Computed values

Calculations on Na2CaSnTe4 in I-42m with r2SCAN+rVV10 yield a volume per atom of 31.2 Å3/atom.
Calculations on PdTeBr2 in P-1 with HSE06 yield a theoretical direct band gap of 1.57 eV.
Calculations on AlGeF5 in P21 with r²SCAN yield a D_calc of 3.67 g cm⁻³, a formation energy ΔEcp relative to the most competing phases of 75 meV per atom and an atomisation energy per atom of 4.77 eV/atom.
Calculations on Sn(NH3)2Br2 in #42 with HSE06 yield a theoretical VBM–CBM gap of 3.23 eV.